Relaxed structures from a DFT study of interstitial O near the interface of amorphous ZrO2 on amorphous Al2O3

They can include metastable forms and reference structures, such as a clean host or a free molecule. Learned potentials proposed many of the starting structures, and made any amorphous part.

A periodic cell (Al52O159Zr40, charge -1, net moment 1 μB), relaxed in r2SCAN:
251
Lattice="11 0 0 0 11 0 0 0 23.5601" pbc="T T T"
Al 3.267 7.133 0.119
O 0.706 4.498 0.15
Zr 0.024 6.551 0.179
Zr 4.63 2.228 0.423
Zr 1.104 9.454 0.424
O 9.605 3.08 0.52
O 7.099 7.246 0.507
O 2.307 0.132 0.604
O 3.723 5.402 0.561
Zr 8.127 1.764 0.827
O 10.116 8.274 1.083
Zr 8.054 8.907 1.086
Zr 4.484 9.968 1.084
O 1.678 7.541 1.27
O 8.638 10.906 1.349
O 4.383 7.763 1.445
O 7.428 4.969 1.611
O 0.846 1.927 1.671
O 6.323 9.816 1.78
Zr 5.337 5.767 1.904
O 4.337 1.048 2
O 4.999 3.638 1.986
O 10.224 5.847 2.135
Zr -0.001 3.788 2.17
O 0.768 9.792 2.429
O 6.955 1.568 2.553
Zr 2.083 0.588 2.795
O 3.346 9.857 2.773
O 1.607 4.285 3.101
Zr 10.66 8.002 3.109
O 8.49 8.91 3.134
Zr 3.014 7.914 3.34
Zr 8.279 5.312 3.431
O 3.936 6.118 3.389
O 6.639 6.677 3.39
Zr 7.409 10.751 3.513
Zr 5.189 2.357 3.579
O 9.486 3.572 3.57
O 1.305 7.018 3.9
O 9.121 0.706 4.115
O 3.292 1.605 4.121
O 6.924 3.861 4.194
O 9.386 6.923 4.419
O 0.992 0.76 4.495
O 6.013 9.496 4.454
O 4.379 3.888 4.655
Zr 2.616 4.981 4.655
Zr 7.441 7.915 4.897
Zr 8.373 2.437 4.999
O 10.882 8.913 4.994
O 6.555 1.322 5.064
O 3.416 8.326 5.307
Zr 10.418 10.82 5.511
O 8.415 9.732 5.615
O 1.78 3.449 5.74
O 7.526 5.91 5.683
Zr 5.819 4.686 5.948
Zr 2.363 1.481 6.01
O 1.568 5.958 6.236
Zr 10.8 7.121 6.197
Zr 4.804 9.512 6.195
O 4.178 0.468 6.291
O 9.952 1.845 6.273
O 10.168 5.137 6.324
O 4.224 5.951 6.311
O 7.633 3.386 6.689
O 6.514 8.29 6.676
O 1.335 10.923 6.809
O 4.766 3.239 7.131
Zr 0.792 4.241 7.438
O 1.138 8.154 7.386
Zr 5.78 1.451 7.528
Zr 8.45 5.145 7.54
Zr 2.986 7.003 7.481
O 9.246 7.388 7.599
Zr 7.853 9.66 7.593
O 9.978 10.392 7.564
O 7.81 0.785 7.788
O 6.364 5.252 7.949
O 5.865 10.352 7.905
O 1.571 2.337 7.997
O 3.798 8.819 7.996
Zr 9.601 1.554 8.29
O 9.939 3.645 8.401
O 2.609 4.945 8.363
Zr 0.842 9.854 8.431
O 0.345 5.872 8.8
O 4.087 0.982 8.886
Zr 4.816 4.349 8.932
O 6.127 2.597 9.171
O 4.108 6.338 9.498
O 8.481 9.255 9.492
O 0.027 0.679 9.572
O 8.562 5.563 9.573
Zr 4.408 10.077 9.672
Zr 2.267 1.651 9.816
O 2.237 10.442 9.834
Zr 9.543 7.358 9.857
O 1.955 7.677 10.03
O 0.088 8.728 10.109
O 9.02 2.175 10.186
O 3.544 3.212 10.168
Zr 1.857 5.599 10.193
O 5.864 8.582 10.258
O 6.008 0.112 10.597
O 0.932 3.783 10.579
Zr 9.662 4.091 10.6
Zr 5.342 2.072 10.955
O 5.604 4.279 10.991
O 10.652 6.065 11.215
Zr 4.693 7.197 11.204
Zr 7.392 9.7 11.175
O 3.665 8.972 11.43
O 3.7 1.014 11.457
Zr 10.222 0.963 11.507
O 8.557 7.87 11.588
Zr 1.56 9.027 11.668
O 1.326 1.507 11.781
O 8.29 0.381 11.974
O 3.067 6.162 12.045
O 8.326 4.472 12.165
O 10.302 2.862 12.284
Al 1.027 3.292 12.324
Al 6.612 4.804 12.259
O 6.32 6.565 12.267
O 10.968 10.169 12.315
O 6.36 2.168 12.819
Al 2.737 1.186 12.94
Al 10.801 6.309 12.951
Al 7.671 7.404 13.116
O 1.086 7.556 13.1
O 7.03 9.133 13.158
O 0.799 4.854 13.263
O 2.11 10.45 13.431
Al 8.073 1.399 13.476
O 2.332 2.937 13.521
O 9.146 6.348 13.744
Al 2.704 6.637 13.767
O 9.831 0.811 13.852
O 4.179 0.694 13.965
O 6.655 4.637 14.036
Al 8.435 4.586 14.144
O 3.554 8.209 14.145
Al 0.31 10.714 14.078
Al 5.594 1.608 14.335
O 8.634 2.849 14.441
Al 3.577 10.02 14.479
O 4.402 5.887 14.556
O 6.993 0.528 14.662
Al 1.572 4.101 14.844
Al 6.858 9.751 14.814
O 6.796 7.339 14.909
O 0.883 1.228 15.061
Al 10.226 2.159 15.068
Al 4.928 7.546 15.152
Al 5.417 4.657 15.268
O 1.997 5.855 15.271
O 5.194 9.511 15.426
O 10.806 9.674 15.413
O 5.227 2.869 15.537
O 10.846 3.858 15.476
O 8.221 9.223 15.819
O 8.445 5.217 15.975
O 2.999 10.722 16.007
Al 8.204 7.345 16.084
Al 2.202 1.321 16.231
O 2.4 3.185 16.177
O 9.981 7.11 16.398
O 9.637 1.247 16.487
Al 9.328 10.444 16.543
Al 10.247 5.2 16.614
Al 0.063 8.481 16.699
O 4.331 7.354 16.821
O 5.848 4.919 17.04
Al 2.271 6.268 17.003
Al 4.337 10.305 17.191
Al 5.491 2.427 17.295
O 5.256 0.758 17.405
O 1.63 7.936 17.355
O 7.237 2.859 17.517
Al 7.632 4.663 17.488
O 0.717 5.518 17.543
Al 8.505 1.673 17.739
O 7.362 7.178 17.671
O 10.346 9.719 17.827
O 8.015 10.993 17.803
O 2.464 1.535 17.944
Al 2.527 3.381 17.97
Al 5.614 7.627 17.982
O 9.585 4.367 18.109
O 3.185 5.182 18.083
O 5.553 9.355 18.189
O 2.99 10.065 18.434
O 4.401 3.168 18.573
Al 4.899 4.985 18.627
Al 2.128 8.659 18.902
Al 6.912 10.222 18.903
O 1.149 3.545 19.138
Al 0.135 5.051 19.219
O 7.599 5.113 19.229
O 9.116 2.056 19.317
O 5.304 6.593 19.349
Al 8.005 6.95 19.446
Al 10.679 10.379 19.443
Al 2.67 0.504 19.466
O 9.738 6.826 19.654
O 7.686 8.838 19.702
O 0.843 0.632 19.76
Al 8.798 3.837 19.768
O 0.663 8.978 19.852
O 1.123 6.23 20.176
O 3.037 7.916 20.186
O 6.68 0.417 20.265
Al 0.974 2.312 20.399
O 5.325 4.437 20.447
O 2.731 2.006 20.471
Al 3.964 3.214 20.585
Al 10.998 7.535 20.612
O 9.434 10.789 20.588
Al 8.242 1.276 20.711
O 10.238 4.227 20.744
O 3.722 10.633 20.79
O 7.806 3.041 21.036
Al 2.687 6.304 21.024
Al 5.702 6.079 21.181
O 7.257 6.942 21.161
O 2.968 4.518 21.357
Al 7.247 8.677 21.411
Al 3.95 8.87 21.41
Al 5.263 0.27 21.453
O 5.049 2.215 21.597
O 5.658 9.353 21.678
Al 6.362 3.455 21.855
O 4.313 6.944 21.948
O 0.426 2.402 22.107
O 0.033 8.042 22.313
Al 9.494 10.629 22.352
O 8.427 1.014 22.479
Al 10.32 3.844 22.562
O 6.364 5.066 22.598
O 8.393 9.273 22.6
O 1.937 6.342 22.669
O 9.39 5.487 22.958
Al 2.471 4.535 23.128
O 3.107 8.918 23.065
O 0.051 10.945 23.076
O 5.093 0.325 23.235
O 2.744 2.759 23.443
Al 1.248 1.511 23.502
O 6.571 2.692 23.502
Al 7.724 5.691 23.543

A periodic cell (Al52O159Zr40, charge -1, net moment 1 μB), relaxed in r2SCAN:
251
Lattice="11 0 0 0 11 0 0 0 23.5601" pbc="T T T"
O 0.707 4.504 0.108
Zr 0.018 6.556 0.149
Al 3.279 7.137 0.083
Zr 4.63 2.253 0.422
Zr 1.117 9.47 0.368
O 9.603 3.091 0.5
O 3.728 5.411 0.544
O 7.077 7.254 0.51
O 2.317 0.152 0.551
Zr 8.128 1.778 0.835
O 10.094 8.291 1.04
Zr 4.493 9.983 1.049
Zr 8.033 8.924 1.086
O 1.671 7.558 1.248
O 4.385 7.772 1.412
O 8.627 10.922 1.369
O 0.86 1.946 1.64
O 7.428 4.987 1.576
O 6.316 9.835 1.771
Zr 5.355 5.799 1.892
O 4.33 1.072 1.983
O 5.004 3.669 1.996
Zr 0.01 3.813 2.141
O 10.245 5.842 2.05
O 0.772 9.826 2.366
O 6.947 1.602 2.572
Zr 2.092 0.607 2.747
O 3.335 9.873 2.709
Zr 10.658 8.058 3.044
O 1.619 4.318 3.076
O 8.49 8.932 3.136
Zr 2.978 7.93 3.256
Zr 8.288 5.34 3.381
O 3.935 6.14 3.372
O 6.647 6.676 3.425
O 9.49 3.604 3.524
Zr 7.428 10.779 3.528
Zr 5.191 2.384 3.586
O 1.258 7.069 3.882
O 9.14 0.832 4.083
O 3.302 1.604 4.104
O 6.952 3.927 4.225
O 9.41 6.888 4.296
O 6 9.539 4.429
O 0.991 0.768 4.452
Zr 2.656 5.003 4.62
O 4.412 3.913 4.693
Zr 7.504 7.95 4.942
O 10.834 8.995 4.906
Zr 8.379 2.524 4.998
O 6.523 1.415 5.112
O 3.388 8.379 5.172
O 8.28 10.033 5.507
Zr 10.4 10.88 5.474
O 1.82 3.402 5.653
O 7.531 5.968 5.768
Zr 2.349 1.424 5.978
Zr 5.819 4.777 5.987
Zr 10.765 7.128 6.068
Zr 4.752 9.476 6.114
O 10.118 5.052 6.182
O 1.539 5.911 6.151
O 4.166 0.469 6.272
O 10.014 1.974 6.273
O 4.122 5.915 6.423
O 8.98 8.194 6.584
O 6.416 8.358 6.645
O 7.636 3.39 6.734
O 1.299 10.88 6.765
O 4.833 3.279 7.2
Zr 0.692 4.15 7.179
Zr 5.775 1.461 7.426
O 1.076 8.123 7.379
Zr 7.795 9.746 7.545
Zr 8.472 5.131 7.607
Zr 2.828 6.924 7.627
O 9.921 10.512 7.553
O 7.781 0.842 7.741
O 1.515 2.336 7.922
O 5.794 10.398 7.914
O 6.404 5.306 7.983
O 9.787 6.79 7.984
O 3.73 8.757 7.967
Zr 9.575 1.612 8.264
Zr 0.728 9.857 8.425
O 9.985 3.741 8.451
O 1.562 5.446 8.53
O 3.962 1.026 8.877
Zr 5.076 4.236 9.043
O 6.159 2.443 9.233
O 4.08 6.076 9.437
O 8.362 9.165 9.43
O 10.999 0.725 9.544
Zr 4.302 10.063 9.517
O 8.458 5.492 9.694
Zr 2.229 1.774 9.769
O 3.202 3.639 9.792
O 2.178 10.421 9.807
Zr 9.488 7.365 9.979
O 0.038 8.715 10.047
O 8.934 2.156 10.152
O 5.771 8.504 10.166
O 2.26 7.41 10.314
Zr 2.115 5.33 10.477
O 0.804 3.716 10.659
Zr 9.567 4.035 10.661
O 5.852 10.964 10.658
Zr 5.617 1.893 11.115
O 5.58 4.052 11.094
O 10.64 6.042 11.141
Zr 4.463 7.283 11.087
Zr 7.289 9.594 11.162
Zr 10.186 0.84 11.478
O 3.703 1.583 11.454
O 3.665 9.137 11.456
Zr 1.554 8.958 11.558
O 8.453 7.862 11.654
O 1.286 1.434 11.766
O 8.221 0.313 11.946
O 8.238 4.441 12.213
O 3.24 5.913 12.209
O 6.162 6.567 12.222
O 10.174 2.712 12.314
Al 6.514 4.838 12.298
O 10.937 10.097 12.315
Al 0.881 3.17 12.378
Al 2.736 1.216 12.914
O 6.472 2.101 12.948
Al 10.774 6.279 12.915
O 1.13 7.46 13.043
Al 7.531 7.363 13.139
O 0.679 4.776 13.239
O 6.91 9.111 13.158
O 2.106 10.47 13.41
Al 8.106 1.327 13.528
O 2.224 2.894 13.552
O 9.102 6.321 13.722
O 4.244 0.639 13.833
Al 2.735 6.593 13.805
O 9.8 0.723 13.887
O 6.602 4.627 14.066
O 3.552 8.188 14.143
Al 0.315 10.666 14.069
Al 8.391 4.545 14.152
Al 5.617 1.53 14.414
Al 3.572 10.012 14.429
O 8.627 2.811 14.487
O 7.019 0.462 14.735
O 4.37 5.868 14.677
Al 1.519 4.074 14.846
Al 6.841 9.691 14.834
O 6.764 7.324 14.914
O 0.846 1.192 15.084
Al 10.21 2.112 15.099
Al 4.899 7.535 15.19
Al 5.383 4.616 15.317
O 1.941 5.822 15.256
O 10.816 9.629 15.408
O 10.823 3.818 15.502
O 5.174 9.492 15.453
O 5.206 2.819 15.568
O 8.223 9.171 15.814
O 8.416 5.203 15.975
O 3.044 10.777 15.955
Al 8.198 7.3 16.079
Al 2.179 1.321 16.227
O 2.383 3.18 16.174
O 9.971 7.071 16.395
O 9.636 1.21 16.516
Al 9.314 10.411 16.537
Al 10.23 5.175 16.613
Al 0.046 8.445 16.696
O 4.308 7.364 16.859
Al 2.248 6.238 16.994
O 5.839 4.884 17.067
Al 4.341 10.29 17.167
Al 5.484 2.406 17.333
O 1.618 7.908 17.339
O 5.267 0.736 17.43
O 7.23 2.837 17.54
Al 7.627 4.645 17.504
O 0.703 5.492 17.543
O 7.348 7.16 17.67
Al 8.495 1.643 17.752
O 10.327 9.684 17.822
O 8.003 10.964 17.801
O 2.458 1.53 17.936
Al 2.514 3.372 17.966
Al 5.606 7.623 18
O 9.562 4.351 18.104
O 3.176 5.167 18.075
O 5.538 9.346 18.204
O 2.972 10.06 18.389
O 4.382 3.153 18.588
Al 4.886 4.973 18.639
Al 2.13 8.647 18.872
Al 6.895 10.216 18.906
O 1.139 3.532 19.134
Al 0.126 5.041 19.221
O 7.596 5.109 19.242
O 9.116 2.041 19.323
Al 2.666 0.491 19.445
O 5.3 6.581 19.358
Al 8.001 6.944 19.448
Al 10.671 10.364 19.429
O 9.734 6.83 19.642
O 0.837 0.617 19.74
O 7.667 8.827 19.702
Al 8.791 3.825 19.767
O 0.672 8.973 19.829
O 1.118 6.228 20.161
O 3.043 7.911 20.157
O 6.68 0.415 20.265
Al 0.968 2.292 20.384
O 5.321 4.427 20.442
O 2.723 1.988 20.469
Al 3.953 3.202 20.579
Al 10.998 7.539 20.593
O 9.429 10.773 20.583
Al 8.241 1.268 20.718
O 10.229 4.234 20.73
O 3.732 10.625 20.753
O 7.805 3.033 21.038
Al 2.686 6.306 21
Al 5.7 6.072 21.174
O 7.257 6.939 21.172
O 2.964 4.521 21.334
Al 5.257 0.277 21.442
Al 7.237 8.676 21.413
Al 3.953 8.868 21.382
O 5.047 2.215 21.586
O 5.652 9.356 21.684
Al 6.359 3.453 21.847
O 4.312 6.948 21.931
O 0.417 2.403 22.084
O 0.039 8.065 22.286
Al 9.49 10.623 22.345
O 8.428 1.01 22.485
Al 10.315 3.849 22.543
O 6.354 5.064 22.588
O 1.941 6.354 22.647
O 8.377 9.278 22.602
O 9.384 5.502 22.922
O 3.106 8.924 23.033
Al 2.474 4.548 23.107
O 0.046 10.957 23.057
O 5.095 0.348 23.22
O 2.749 2.776 23.419
Al 1.254 1.529 23.473
O 6.572 2.697 23.499
Al 7.719 5.713 23.508

A periodic cell (Al52O159Zr40, charge -1, net moment 1 μB), relaxed in r2SCAN:
251
Lattice="11 0 0 0 11 0 0 0 23.5601" pbc="T T T"
O 0.698 4.503 0.126
Al 3.27 7.133 0.091
Zr 0.012 6.554 0.163
Zr 4.619 2.241 0.425
Zr 1.106 9.463 0.384
O 9.596 3.088 0.508
O 3.719 5.405 0.548
O 7.082 7.256 0.486
O 2.304 0.145 0.57
Zr 8.122 1.773 0.845
O 10.093 8.287 1.048
Zr 8.025 8.921 1.081
Zr 4.486 9.977 1.061
O 1.668 7.55 1.263
O 4.377 7.765 1.419
O 8.634 10.921 1.366
O 7.414 4.984 1.597
O 0.847 1.942 1.657
O 6.315 9.828 1.774
Zr 5.344 5.788 1.886
O 4.328 1.055 1.988
O 4.988 3.649 2
O 10.23 5.857 2.089
Zr 10.992 3.81 2.153
O 0.754 9.813 2.39
O 6.942 1.569 2.586
O 3.323 9.858 2.72
Zr 2.076 0.594 2.764
O 1.607 4.323 3.071
Zr 10.636 8.052 3.057
O 8.495 8.942 3.124
O 6.642 6.73 3.348
Zr 2.974 7.917 3.268
Zr 8.264 5.329 3.423
O 3.933 6.125 3.379
O 9.461 3.584 3.522
Zr 7.431 10.761 3.543
Zr 5.189 2.363 3.584
O 1.244 7.076 3.908
O 9.114 0.789 4.145
O 3.297 1.578 4.114
O 6.907 3.879 4.196
O 9.38 6.936 4.341
O 5.999 9.54 4.435
O 0.98 0.75 4.463
Zr 2.644 4.985 4.626
O 4.375 3.874 4.699
Zr 7.473 7.927 4.896
Zr 8.373 2.517 5.029
O 10.819 8.964 4.971
O 6.523 1.406 5.148
O 3.404 8.367 5.186
Zr 10.395 10.855 5.507
O 1.769 3.405 5.649
O 7.482 5.915 5.596
O 8.334 9.843 5.555
Zr 2.34 1.439 5.981
Zr 5.806 4.731 5.966
O 10.108 5.055 6.1
Zr 10.825 7.126 6.076
Zr 4.76 9.47 6.132
O 1.535 5.911 6.161
O 4.157 0.45 6.301
O 10.024 1.949 6.29
O 4.118 5.894 6.396
O 6.438 8.307 6.625
O 7.701 3.457 6.725
O 1.284 10.921 6.785
O 8.899 7.583 7.072
O 4.867 3.264 7.208
Zr 0.68 4.176 7.206
O 1.162 8.168 7.349
Zr 5.785 1.428 7.45
Zr 8.521 5.294 7.503
Zr 7.818 9.654 7.549
Zr 2.868 6.927 7.617
O 9.921 10.412 7.553
O 7.798 0.795 7.708
O 1.569 2.375 7.933
O 6.421 5.346 7.914
O 5.834 10.356 7.914
O 3.779 8.75 7.984
O 10.328 6.524 8.151
Zr 9.55 1.62 8.266
O 9.98 3.761 8.429
Zr 0.759 9.86 8.432
O 1.708 5.4 8.515
O 4.028 1.028 8.9
Zr 5.152 4.264 9.029
O 6.212 2.454 9.223
O 10.99 0.734 9.518
O 4.149 6.087 9.459
O 8.396 9.194 9.474
Zr 4.335 10.059 9.538
O 8.455 5.582 9.627
Zr 2.273 1.795 9.77
O 3.284 3.629 9.813
O 2.208 10.445 9.805
Zr 9.499 7.397 9.975
O 8.937 2.188 10.143
O 0.07 8.731 10.051
O 5.803 8.518 10.185
O 2.288 7.402 10.32
Zr 2.189 5.324 10.477
O 0.839 3.752 10.64
Zr 9.564 4.089 10.618
O 5.883 10.978 10.667
Zr 5.626 1.911 11.098
O 5.628 4.07 11.081
Zr 4.497 7.294 11.105
O 10.61 6.059 11.151
Zr 7.319 9.614 11.187
Zr 10.202 0.872 11.46
O 3.722 1.578 11.467
O 3.682 9.147 11.458
Zr 1.569 8.964 11.562
O 1.3 1.459 11.748
O 8.498 7.879 11.679
O 8.243 0.337 11.946
O 8.256 4.475 12.189
O 3.276 5.916 12.223
O 6.189 6.588 12.234
O 10.185 2.75 12.274
Al 6.537 4.858 12.297
O 10.954 10.121 12.305
Al 0.89 3.199 12.362
Al 2.741 1.229 12.917
O 6.477 2.109 12.937
Al 10.783 6.291 12.915
O 1.146 7.469 13.04
O 0.694 4.794 13.241
Al 7.561 7.377 13.153
O 6.936 9.123 13.176
O 2.115 10.483 13.408
Al 8.118 1.347 13.52
O 2.224 2.905 13.547
O 9.12 6.328 13.737
Al 2.753 6.6 13.811
O 4.244 0.655 13.852
O 9.82 0.753 13.875
O 6.622 4.638 14.062
Al 8.411 4.563 14.149
O 3.566 8.198 14.145
Al 0.321 10.681 14.063
Al 5.627 1.546 14.409
Al 3.579 10.023 14.434
O 8.645 2.83 14.473
O 7.034 0.482 14.733
O 4.386 5.881 14.684
Al 1.529 4.082 14.846
Al 6.852 9.713 14.846
O 6.778 7.329 14.924
O 0.855 1.199 15.09
Al 10.222 2.125 15.1
Al 4.914 7.548 15.197
Al 5.404 4.631 15.316
O 1.955 5.829 15.261
O 10.818 9.642 15.404
O 10.832 3.83 15.505
O 5.186 9.504 15.458
O 5.22 2.836 15.562
O 8.229 9.184 15.827
O 8.424 5.211 15.983
O 3.04 10.77 15.963
Al 8.204 7.311 16.093
Al 2.187 1.323 16.232
O 2.391 3.183 16.176
O 9.978 7.082 16.404
O 9.634 1.222 16.513
Al 9.322 10.422 16.543
Al 10.236 5.183 16.618
Al 0.054 8.458 16.694
O 4.318 7.38 16.864
Al 2.25 6.244 16.999
O 5.847 4.893 17.072
Al 4.346 10.294 17.172
Al 5.487 2.416 17.328
O 1.623 7.915 17.343
O 5.264 0.747 17.415
O 7.234 2.843 17.54
Al 7.634 4.648 17.509
O 0.707 5.497 17.548
O 7.353 7.169 17.681
Al 8.498 1.651 17.757
O 10.34 9.697 17.824
O 8.012 10.971 17.813
O 2.459 1.534 17.942
Al 2.517 3.376 17.969
Al 5.611 7.632 18.011
O 9.568 4.357 18.111
O 3.18 5.173 18.078
O 5.547 9.357 18.213
O 2.977 10.062 18.398
O 4.387 3.158 18.59
Al 4.89 4.979 18.642
Al 2.131 8.65 18.879
Al 6.909 10.216 18.918
O 1.142 3.536 19.141
Al 0.128 5.043 19.226
O 7.598 5.11 19.246
O 9.114 2.049 19.329
O 5.3 6.585 19.365
Al 10.674 10.368 19.436
Al 2.667 0.494 19.451
Al 8.003 6.944 19.456
O 0.839 0.621 19.748
O 9.736 6.828 19.652
O 7.677 8.828 19.715
Al 8.792 3.83 19.777
O 0.671 8.975 19.838
O 1.12 6.229 20.167
O 3.041 7.912 20.166
O 6.681 0.418 20.272
Al 0.971 2.296 20.393
O 2.726 1.991 20.474
O 5.322 4.429 20.451
Al 3.955 3.205 20.583
Al 0.001 7.539 20.602
O 9.431 10.782 20.589
Al 8.241 1.274 20.724
O 10.23 4.236 20.74
O 3.728 10.626 20.763
O 7.805 3.039 21.049
Al 2.684 6.304 21.01
Al 5.698 6.072 21.184
O 7.255 6.934 21.174
O 2.962 4.519 21.343
Al 5.256 0.274 21.447
Al 7.237 8.669 21.423
Al 3.948 8.869 21.391
O 5.045 2.214 21.594
O 5.65 9.352 21.686
Al 6.357 3.451 21.859
O 4.307 6.945 21.941
O 0.415 2.402 22.093
O 0.039 8.06 22.298
Al 9.488 10.63 22.352
O 8.424 1.015 22.492
Al 10.311 3.846 22.552
O 6.35 5.061 22.603
O 8.379 9.282 22.603
O 1.932 6.349 22.656
O 9.381 5.496 22.94
O 3.097 8.921 23.042
Al 2.465 4.542 23.115
O 0.044 10.955 23.066
O 5.085 0.338 23.224
O 2.738 2.769 23.429
Al 1.243 1.524 23.488
O 6.563 2.69 23.511
Al 7.717 5.703 23.528
